First-principles data

1. cubic InB26P27 (space group F-43m): r2SCAN computed widest gap in the density of states around EF 1.134 eV, computed gap between the highest occupied and lowest unoccupied levels 1.134 eV
2. Cr3Si-type Nb3Al, substitutional Pb on the Al site (Pb(Al)), 1 in 8: r2SCAN substitutional energy 1.00 eV
3. orthorhombic InGaSeS (space group Ima2): PET-OMat-S (machine-learned potential) enthalpy of formation -0.52 eV per atom
4. monoclinic MgCdZnSe3 (space group Cm), neutral Zn monovacancy (V(Zn)), 36-atom cell, from the pure elements: SevenNet-l3i5 (machine-learned potential) formation enthalpy 2.97 eV
5. tetragonal AuCuIn4 (space group P4/mmm), (101) face, 7.4 Å film: PBEsol (remark: doubtful) N(E) within ~0.2 eV of EF 0.483 states/eV per atom
6. BaPtGaSn2 (space group I4mm): LDA enthalpy of formation -0.74 eV per atom
7. Rb2ZrBrCl5 (space group I4mm): MS1 enthalpy of formation -2.05 eV per atom
8. tetragonal Pd9CuZn2 (space group P4/mmm), substitutional Al on the Zn site (Al(Zn)), 1 in 8: HISS N(E) within ~0.4 eV of EF 0.577 states/eV per atom
9. tetragonal BaZn2Bi2 (space group I4/mmm): BLYP N(E) within ~0.2 eV of EF 0.279 states/eV per atom
10. rhombohedral NiHgF6 (space group R-3), neutral interstitial Li atom (Li(i)), 32-atom cell: PBEsol total magnetic moment per cell 1 Bohr magnetons, maximum spin magnetic moment on a single atom 0.231 Bohr magnetons
11. B2S2O9, neutral B vacancy in a sheet, 52-atom cell: HSE12s (remark: doubtful) electron affinity χ 8.97 eV
12. rhombohedral FrBe2BO3F2 (space group R32), neutral O monovacancy (V(O)), 36-atom cell, from the pure elements: HSE06 (remark: doubtful: it includes the strain energy of another functional's geometry) formation enthalpy 7.21 eV
13. NaCl-type InSe, substitutional Sc on the In site (Sc(In)), 6.25% Sc: PBEsol (remark: doubtful: the k-mesh, or the interpolation on it, may be too coarse) N(E) within ~0.4 eV of EF 0.420 states/eV per atom
14. orthorhombic Cu2ZnSiSe4, substitutional Sb on the Cu site (Sb(Cu)), 1 in 8: GW (G0W0@r²SCAN) computed widest gap in the density of states around EF 0.981 eV, computed gap between the highest occupied and lowest unoccupied levels 0.981 eV [experimental value: undoped Cu2ZnSiSe4 (wurtz-stannite, Pmn21): band gap 2.2 eV (300 K, indirect)]
15. tetragonal Pt2CuAl (space group P4/mmm), substitutional Hg on the Al site (Hg(Al)), 1 in 8: HSE06 N(E) within ~0.4 eV of EF 0.182 states/eV per atom
16. tetragonal VNi2Al (space group P4/mmm), neutral Al on the Ni site (Al(Ni)), 32-atom cell, from the pure elements: HSE06 (remark: doubtful: it includes the strain energy of another functional's geometry) formation enthalpy 0.62 eV
17. orthorhombic Ca3Mg2In3 (space group Immm), (010) face, 4.9 Å film: PBEsol γ_surf 0.56 J m⁻²
18. orthorhombic Ge3Si (space group Pmc2_1), (010) face, 13.7 Å film, hydrogen-capped: LDA electron affinity χ 3.82 eV
19. Cd2Sn2PSb3 (space group C2), Pb substituting for Sn, 1 in 8: r2SCAN unit-cell parameter a 14.06 angstrom, b-axis length 6.461 angstrom, unit-cell parameter c 6.393 angstrom, average distance from the dopant site to its 4 nearest neighbors 2.843 angstrom, change in average atomic volume 0.727 %
20. rhombohedral Ag3TaSSe3 (space group R3m), neutral Ag monovacancy (V(Ag)), 32-atom cell, from the pure elements: r2SCAN formation enthalpy 0.95 eV
21. W4C3 (space group R-3m): PET-OMat-S (machine-learned potential) incompressibility 323 GPa
22. orthorhombic MgCuVO4 (space group Cmcm), substitutional Ti on the vanadium site (Ti(V)), 1 in 6: HSE06 computed widest gap in the density of states around EF 1.760 eV, computed gap between the highest occupied and lowest unoccupied levels 0.077 eV, total magnetic moment per cell 1 Bohr magnetons, maximum spin magnetic moment on a single atom 0.399 Bohr magnetons
23. YScO3 (space group Pnma), (001) surface, 5.4 Å film: r2SCAN γ_surf 1.55 J m⁻²
24. orthorhombic Ga2SeS (space group Pmn2_1), 2D form, 1 layer: LDA computed direct band gap 2.262 eV
25. tetragonal Au2AgIn (space group I-4m2), (100) face, 8.2 Å film: HSEsol+SOC vacuum work function 4.51 eV
26. Sr2Ag2In, (101)-oriented film, about 9 Å thick (on the ordered crystal's own axes), with Ca for the outermost Sr: rev-vdW-DF2 vacuum work function 3.06 eV
27. Ag2HgSiSe3Te (space group Cm), (010) surface, 16.7 Å film: LDA (remark: doubtful: it includes the strain energy of another functional's geometry) γ_surf 0.41 J m⁻²
28. K2IrBr6 (space group Fm-3m), (111) surface, 17.6 Å film: LDA computed electronic band gap 0.00 eV
29. monoclinic BiSb3S2Te4 (space group Pm): HSE06+D3 mean interlayer distance 10.08 angstrom
30. tetragonal Ta2Co3Al3 (space group P-4m2), substitutional Cu on the Co site (Cu(Co)) (next to 4 Al, 4 Co and 4 Ta), 1 in 12: PBEsol (remark: doubtful) substitutional energy 0.23 eV
31. monoclinic Co2PdPtNi5 (space group Cm): r2SCAN volumetric mass density 11.20 g cm⁻³, mean nearest-neighbour distance 2.472 angstrom, unit-cell parameter a 10.76 angstrom, b-axis length 3.630 angstrom, unit-cell parameter c 5.705 angstrom, angle between the a and c axes of the conventional cell 108.5 degrees
32. Zr2CuSi4 (space group Cmcm), Hf substituting for Zr (10-fold site), 12.5% Hf: r2SCAN N(E) within ~0.4 eV of EF 0.248 states/eV per atom